protonolysis channel of the gas-phase MoBr4 + HN(CH3)2 reaction leading to Mo(N(CH3)2)Br3 + HBr; ωB97X-D3(BJ); reacting Mo-Br bond length in reactant 1: 2.36 Å; MBO(Mo–Br) for the reacting bond in the first reactant: 1.17; atomic charge of Mo in the first reactant from Hirshfeld population analysis: 0.49 e; d(H–N) of the reacting bond in the second reactant: 1.01 Å; Mayer bond index for the H-N bond that reacts in the second reactant: 0.98